DFT results

Calculations on Te3Se3 [R3] with DFT (r2SCAN) yield a magnetic moment of 0.00 μB per atom.